When a slab model of the (100) surface of GdVO$_4$ (about 7 Å thick, with selenium in place of the outermost oxygen) is calculated with HISS, the electron affinity is 4.34 eV.
We ran TASK on stannite Zn$_2$CuGaS$_4$ and found that its mean electron mass is 0.25 electron masses.